First-principles data

compound, symmetry, theory, result
RbDy2Cl7, Pnma, r2SCAN+rVV10, 4p orbital population per Rb atom (occupied states) 6.0; mean energy of the filled rubidium 4p states measured from the valence band edge -8.33 eV; 5d orbital population per Dy atom (occupied states) 1.7; 3p orbital population per Cl atom (occupied states) 5.5; mean energy of the filled chlorine 3p states measured from the valence band edge -1.33 eV
La2ScIn, I4/mmm, r²SCAN, interband contribution to ε_2 at 0.5 eV 72; interband contribution to ε_2 at 0.75 eV 45; interband contribution to ε_2 at 1 eV 37; interband contribution to ε_2 at 1.25 eV 30; interband contribution to ε_2 at 1.5 eV 30; interband contribution to ε_2 at 2 eV 26